DFT results

Compound	Symmetry	Case	Functional	Remark	Result	experiment
lacunar spinel GaS8V4 (001) surface	F-43m	14.4 Å film	DFT (LDA)	doubtful: it includes the strain energy of another functional's geometry	surface energy 0.63 J/m2	-
AuZr2 (101) surface	I4/mmm	9.4 Å film	DFT-PBEsol	-	WF 3.31 eV	-
B2 AlPt (110) surface	-	6.6 Å film	optB88-vdW	-	DOS within ~0.2 eV of E_F 0.370 states/eV per atom	-
Ga2SSe	Cm	2D sheet, 2 layers	r²SCAN+D3(BJ)	doubtful	average electron effective mass 0.40 m_0	-
Pb2SSe	R-3m	neutral S vacancy (V_S), 28-atom cell, from the pure elements	PET-OMat-S (machine-learned potential)	-	E_form 2.10 eV	-
BrNZr	Pmmn	2D sheet, 1 layer	MACE-MPA-0+D3(BJ) (machine-learned potential)	-	enthalpy of formation -1.76 eV/atom	-
GeO4Sn (010) surface	Cmmm	13.1 Å film	DFT-PBEsol	-	IP 7.48 eV	-
C40 NbSi2 (0001) surface	P6_422	6.6 Å film	DFT-PBEsol	-	WF 4.14 eV	NbSi2 (P6222): work function = 4.2 eV